First-principles data

Calculations on BaPb5 (P6/mmm) with LDA yield a density of states within about 0.2 eV of the Fermi level of 0.478 states/eV per atom.
With rMS-RPBEl, we obtain for HfPdSb (P-62m, no. 189) (ε_biax = +1% in the (0001) plane) a density of states within about 0.2 eV of the Fermi level of 0.726 states/eV per atom, an energy relative to the unstrained cell of 1.604 meV/atom and a mean in-plane stress, positive in tension of 1.410 GPa.
With r²SCAN+SOC, we obtain for CrOF2 (P4/mmm, no. 123) (remark: not the ground state) a density of states within about 0.2 eV of the Fermi level of 0.149 states/eV per atom, a largest spin moment on one atom of 2.181 μB and a largest orbital moment on one atom, in size of 0.030 μB.
With GGA-PBEsol, we obtain for Ge2Si2C (Imm2, no. 44) (ε_biax = -3.6% in the (100) plane) a density of states within about 0.2 eV of the Fermi level of 0.095 states/eV per atom, an energy relative to the unstrained cell of 25.88 meV/atom and a mean in-plane stress, positive in tension of -7.143 GPa.
Calculations on SnSe (Pm-3m, no. 221) with WC yield a density of states within about 0.2 eV of the Fermi level of 0.512 states/eV per atom.
With r²SCAN+rVV10, we obtain for Cr2Ni2AgAu3 (Fmmm, no. 69) (fixed Cr2Pd2AgAu3 cell) a density of states within about 0.2 eV of the Fermi level of 0.715 states/eV per atom, a spin polarisation near the Fermi level of 46.23 % and a largest spin moment on one atom of 3.820 μB.
With HSE, we obtain for TiNiCuAl (P-3m1) (on the lattice of HfNiCuAl) a density of states within about 0.2 eV of the Fermi level of 0.403 states/eV per atom.
With GGA-PBEsol, we obtain for SrCoCuGe2 (I-4m2) a density of states within about 0.2 eV of the Fermi level of 0.705 states/eV per atom, a spin polarisation near the Fermi level of -14.52 % and a largest spin moment on one atom of 0.505 μB.
Calculations on TiZnSn (P63/mmc, no. 194) with r²SCAN+D3(BJ)-ATM yield a density of states within about 0.2 eV of the Fermi level of 0.627 states/eV per atom, a spin polarisation near the Fermi level of 38.45 % and a largest spin moment on one atom of 0.903 μB.
Calculations on MnGeN2 (P63/mmc, no. 194) with HSE yield a density of states within about 0.2 eV of the Fermi level of 0.120 states/eV per atom, a spin polarisation near the Fermi level of 69.02 %, a shear modulus (Hill average) of 141.8 GPa, a Young's modulus (Hill average) of 343.7 GPa, an elastic constant C11 of 319.7 GPa and an elastic constant C12 of 84.94 GPa.
With LDA, we obtain for MnFe2PdCo2 (P4mm, no. 99) a density of states within about 0.2 eV of the Fermi level of 0.916 states/eV per atom, a spin polarisation near the Fermi level of -60.65 % and a largest spin moment on one atom of 3.383 μB.
Calculations on Zn2InSb2 (I4/mmm, no. 139) (ε_biax = -2.4% in the (110) plane) with HSE12s yield a density of states within about 0.2 eV of the Fermi level of 0.316 states/eV per atom, an energy relative to the unstrained cell of 4.672 meV/atom and a mean in-plane stress, positive in tension of -1.046 GPa.